Compound; Case; Theory; Remark; A_iso(²⁰⁹Bi) [MHz]; b for ²⁰⁹Bi (A∥ = a + 2b) [MHz]
diamond cubic elemental silicon; (Bi_Si + Va_Si) complex, charge -1, spin 1, about C3v symmetry, nucleus: Bi with 3 Si at 2.71 Å, part of the defect, 3.27 Å from the atom with the most spin; DFT-HSE06; "rough, as it's sensitive to the k-mesh; the isotropic part lacks core polarization"; -9.40; 6.53